Simulation summary

* GaN, vacancy-arsenic pair (V_N–As_N), charge 0, spin 1/2, about Cs symmetry, nucleus: Ga with 4 N at 1.94 to 1.95 Å, 3.2 Å from the atom with the most spin, mean of 2 alike: HSE06 ⁶⁹Ga quadrupolar coupling constant C_Q -2.69 MHz, electric field gradient asymmetry parameter 0.73, site spin magnetisation (Voronoi-cell integration) 0.006 electrons, s-projected spin magnetization within the atom's PAW sphere 0.002 electrons, N_p↑ − N_p↓ in the atom's PAW sphere 0.003 electrons, integrated d spin density inside the atomic PAW sphere 0.001 electrons